{"formula": "RaIr2O6", "sg": "P-31m", "xc": "r²SCAN", "heat of formation [eV/atom]": -1.39}
{"formula": "rock-salt ZrC", "xc": "GGA-PBEsol", "D_calc [g cm⁻³]": 6.74, "total density of states (TDOS) at E_F [per eV per atom]": 0.15, "experiment": "density = 6730 kg/m³"}